{"formula": "pristine bixbyite Y2O3(111)", "case": "etch step HCl(g) → Cl (on 3 Y) + H (on 1 O) (HCl splitting its H-Cl bond, starting over Y and O), 1.94 nm² surface cell", "xc": "HSE06-D3(BJ)//r2SCAN+rVV10", "calculated initial thin-slab band gap including surface states [eV]": 4.36, "position of the slab's highest filled level prior to reaction, with the vacuum level set to zero [eV]": -6.38, "lowest unoccupied orbital energy of the initial slab on the absolute vacuum scale [eV]": -2.01, "calculated energy gap E_g of the thin slab with its surface states after reaction, before product desorption [eV]": 4.38}
{"formula": "(2×1) Si(001) at zero adsorbate coverage", "case": "reaction NH3(g) → NH2* + H* (dissociative adsorption) at facing atoms of two dimer rows (bare Si and bare Si), 2.36 nm² supercell", "xc": "HSE06-D3(BJ)//r2SCAN+rVV10", "remark": "its k-points omit Γ, so the gap may be too wide; the path was followed in a higher electronic state", "calculated band gap E_g of the thin slab with its surface states in the product-adsorbed configuration [eV]": 0.92}